Calculated properties

| formula | system | method | remark | net areal density of Ru atoms added per cycle at 300 °C [atoms/nm²] |
|---|---|---|---|---|
| thermal Ru ALD (precursor: Ru(acac)2(CO)₂, reactant: O₃, substrate: Ru(101̄1)) | doses: 10 Pa for 2 s then 100 Pa for 10 s, with 5 s purges, acac: acetylacetonate | a mean-field microkinetic model on RPBE//rev-vdW-DF2 (worse than guessing on published processes) | this model missed its lab check; the precursor already loosens a ligand as it lands; the model has no sink for the precursor's carbon, so any that stays limits growth; saturation is unsure, as dense layers rebuild the surface; etching; that may be false, as this functional puts deposition too far uphill | -0.19 |